Simulation summary

## the reaction MoO2Br2* + H* → MoO2Br* + HBr* on Mo(321) precovered with 10.8 H per nm², 1.11 nm² cell
r²SCAN+rVV10//rev-vdW-DF2 results
remark: the same calculation in rev-vdW-DF2 missed its lab check on clean surfaces' barriers; it may split as it lands; a ligand has nearly left the adsorbed molecule; the layer rearranges into a higher form than its reference, and a lower one may exist; close to its periodic image, so may depend on the cell's size; the path's real top is probably higher; only an estimate, as no saddle converged
activation energy Ea (reference: reactants adsorbed separately): 2.19 eV

## reaction Rh(CH2CHCHCH2)(Cp)* + O* → Rh(cyclo[CCHCHCHCH])(CH2CHCHCH2)* + OH* on Rh(111) precovered with 10.2 O per nm², 1.57 nm² surface supercell
optB88-vdW//rev-vdW-DF2 results
remark: the same calculation in rev-vdW-DF2 missed its lab check on clean surfaces' barriers; an adsorbate's ring lies on the surface, and has nearly left its metal; the barrier may be too high, as the path starts above the reactants' lowest state
activation energy Ea (reference: reactants adsorbed separately): 1.50 eV

## the reaction cyclo[CCH(O)CH2CH2CHCHCH2CH2]* + O* → cyclo[CCH(O)CH2CH2CCHCH2CH2]* + OH* on Ir(100)
rev-vdW-DF2 results
remark: this method missed its lab check
activation energy Ea (reference: reactants adsorbed separately): 1.26 eV

## Langmuir–Hinshelwood step CH3OH* + O* → CH3O* + OH* on the (0001) surface of Ru precovered with 5.9 O per nm², 1.02 nm² surface supercell
r²SCAN+rVV10//rev-vdW-DF2 results
remark: the same calculation in rev-vdW-DF2 missed its lab check on clean surfaces' barriers
activation energy Ea (reference: reactants adsorbed separately): 0.39 eV
ETS − E(separately adsorbed products): 0.06 eV
ΔETS relative to the clean surface (gas-phase reference for both): 0.28 eV

## reaction Cu(P(CH3)3)(Cp)* + O* → Cu(P(CH3)3)* + cyclo[CH(O)CHCHCHCH]* on Cu(111)
rev-vdW-DF2 results
remark: this method missed its lab check; only an estimate, as no saddle converged
activation energy Ea (reference: reactants adsorbed separately): 0.41 eV

## surface step Al(CH3)2* + Ti(CH3)Cl3* → Al(CH3)2Cl* + Ti(CH3)Cl2* on the aluminum-terminated (110) face of Al3Ti
r²SCAN+rVV10//rev-vdW-DF2 results
remark: the same calculation in rev-vdW-DF2 missed its lab check; further bonds break past the saddle; the top lies below the separated reactants or products
activation energy Ea (reference: reactants adsorbed separately): 0.34 eV

## reaction Hf(CH3O)(MeCp)2(CH3)* + H* → Hf(CH3O)(MeCp)2* + CH4* on Hf/N-terminated HfN(100)
r²SCAN+rVV10//rev-vdW-DF2 results
remark: the same calculation in rev-vdW-DF2 missed its lab check; the barrier may be far too high, as the path may not begin at the reactant's lowest pose
activation energy Ea (reference: reactants adsorbed separately): 2.43 eV

## surface reaction NH3* + Cl* → NH2* + HCl* on the Si-terminated Mo5Si3(110) surface
optB88-vdW//rev-vdW-DF2 results
remark: the same calculation in rev-vdW-DF2 missed its lab check
activation energy Ea (reference: reactants adsorbed separately): 1.58 eV